Calculated properties

Formula	Case	Theory	Remark	Adsorption energy for molecular (undissociated) adsorption, negative if favorable [eV]
clean (111) surface of copper	bis(ethylcyclopentadienyl)ruthenium adsorbed on a full inhibitor layer of butylsilane (bound by SiH3(nBu) → SiC4H11* + ½ H2; 6.1 per nm²), less one molecule per cell,, lateral cell area: 1.48 nm²	r²SCAN+rVV10	not checked against measurements	-0.85
a-HfO₂ with an OH site density of 6.7 sites/nm²	(cyclopentadienyl)tris(dimethylamido)zirconium adsorbed on a full inhibitor layer of (dimethylamino)trimethylsilane (bound by SiMe3(NMe2) + H* → SiC3H9* + C2H7N; 2.5 per nm²), less one molecule per cell,, lateral cell area: 1.19 nm²	optB88-vdW//r²SCAN+rVV10	not checked against measurements; one patch of a glass that a learned potential made	-1.44
clean (0001) surface of ruthenium	tetrakis(dimethylamido)hafnium adsorbed on a full inhibitor layer of 1,3-diisopropylimidazol-2-ylidene (bound by IiPr → C9H15N2* + ½ H2; 1.9 per nm²), lateral cell area: 1.57 nm²	rev-vdW-DF2//r²SCAN+rVV10	not checked against measurements	-0.64
amorphous SiO2 with 4.1 OH per nm²	MoO2Cl2 adsorbed on a full inhibitor layer of (dimethylamino)dimethyl(octyl)silane (bound by SiMe2(nOct)(NMe2) + H* → SiC10H23* + C2H7N; 2.8 per nm²), 1.45 nm² cell	r²SCAN+rVV10	not checked against measurements; one patch of a glass that a learned potential made; the slab has a lower form	-0.67
TiN(100) (clean surface)	bis(ethylcyclopentadienyl)ruthenium adsorbed on a full inhibitor layer of phenylphosphonic acid (bound by PhPO3H2 → PC6H6O3* + ½ H2; 4.5 per nm²), less one molecule per cell,, lateral cell area: 1.78 nm²	rev-vdW-DF2//r²SCAN+rVV10	not checked against measurements	-0.62
Si(100)-(2×1), with one OH and one H on each dimer, and every OH on the same side of the row	methoxo(methyl)bis(methylcyclopentadienyl)hafnium adsorbed, 1.18 nm² cell	ωB97M-V//r²SCAN+rVV10	not checked against measurements	-1.13
Mo(110) surface covered by half a monolayer of oxygen on triply coordinated sites in a (2×1) pattern	HfCl4 adsorbed on a full inhibitor layer of butanethiol (bound by BuSH → C4H9S* + ½ H2; 5.0 per nm²), less one molecule per cell,, lateral cell area: 1.82 nm²	rev-vdW-DF2//r²SCAN+rVV10	not checked against measurements; the reference layer relaxed to a lower form	-0.38
disordered RuO2 layer on Ru(0001), with 3.8 OH per nm² (a model of ruthenium's native oxide)	bis(cyclopentadienyl)dimethylhafnium adsorbed, 1.57 nm² cell	rev-vdW-DF2//r²SCAN+rVV10	not checked against measurements; a lower, reacted state exists; its electronic state is in doubt; one patch of a glass that a learned potential made	-1.30
bare TaN(100), cubic phase, distorted	MoO2Cl2 adsorbed on a full inhibitor layer of acetic acid (bound by AcOH → C2H3O2* + ½ H2; 5.2 per nm²), lateral cell area: 1.54 nm²	optB88-vdW//r²SCAN+rVV10	not checked against measurements; the adsorbed precursor is ionized, so this holds only at about one per cell; the ideal slab's distortion is peculiar to this cell	-1.03
clean (110) surface of tungsten	tetrakis(dimethylamido)hafnium adsorbed on a full inhibitor layer of benzoic acid (bound by PhCOOH → C7H5O2* + ½ H2; 2.0 per nm²), less one molecule per cell,, lateral cell area: 1.48 nm²	optB88-vdW//r²SCAN+rVV10	not checked against measurements	-1.68
clean (0001) surface of cobalt	H2 adsorbed on a full inhibitor layer of acetic acid (bound by AcOH → C2H3O2* + ½ H2; 6.8 per nm²), lateral cell area: 1.47 nm²	r²SCAN+rVV10	this method missed its lab check on layers' densities and losses; includes a rearrangement of the surface	-0.02
non-crystalline Si₃N₄ with 4.3 surface NH₂ and 4.3 surface NH per square nanometer	bis(1-dimethylamino-2-propoxo)copper adsorbed, lateral cell area: 2.33 nm²	ωB97M-V//r²SCAN+rVV10	not checked against measurements; one patch of a glass that a learned potential made; the slab has a lower form	-1.44
clean (111) surface of platinum	H2O adsorbed on a full inhibitor layer of butanal (bound by butanal → C4H7O* + ½ H2; 5.4 per nm²), lateral cell area: 1.67 nm²	optB88-vdW//r²SCAN+rVV10	r2SCAN+rVV10 missed its lab check on layers' densities and losses	-0.10